formula, symmetry, system, method, remark, result
CuBC4N4, P-43m, "Ti substituting for Cu, 1 in 4", r2SCAN, -, net magnetic moment of the simulation cell (spin only) 3 Bohr magnetons
AgAlS2, "P3m1, no. 156", "niobium-for-silver substitution (Nb_Ag), site fraction 1/9", r2SCAN+rVV10, -, net magnetic moment of the simulation cell (spin only) 4 Bohr magnetons; max. atomic spin moment ms 1.913 Bohr magnetons
ferroelectric LiNbO3, R3c, "Er substituting for Nb, 1 in 8", PBEsol, -, net magnetic moment of the simulation cell (spin only) 5 Bohr magnetons; max. atomic spin moment ms 3.144 Bohr magnetons
AgTeO3, "P21/m, no. 11", "bismuth-for-tellurium substitution (Bi_Te) (6-fold site), site fraction 1/8", LDA, -, net magnetic moment of the simulation cell (spin only) 0.994 Bohr magnetons; max. atomic spin moment ms 0.277 Bohr magnetons
CuPbAsO4, "P-1, no. 2", "neutral oxygen interstitial (O_i), supercell size: 28 atoms", r2SCAN+rVV10, -, net magnetic moment of the simulation cell (spin only) 2 Bohr magnetons; max. atomic spin moment ms 0.603 Bohr magnetons
SiO2, "P6322, no. 182", "iridium-for-silicon substitution (Ir_Si), site fraction 1/12", vdW-DF-cx, -, net magnetic moment of the simulation cell (spin only) 1 Bohr magnetons; max. atomic spin moment ms 0.597 Bohr magnetons
AgNCO, P21/m, "Cl substituting for O, 1 in 8", LDA, "doubtful: the moment doesn't fit the electron count, so bands are partly filled on this k-mesh", net magnetic moment of the simulation cell (spin only) 0.782 Bohr magnetons; max. atomic spin moment ms 0.164 Bohr magnetons
C15 CePt2, -, "lanthanum-for-cerium substitution (La_Ce), 25% La substitution", r2SCAN, "doubtful: the cells may be in different spin or electronic states, so their differences needn't come from the stated change", net magnetic moment of the simulation cell (spin only) 3.096 Bohr magnetons; max. atomic spin moment ms 0.992 Bohr magnetons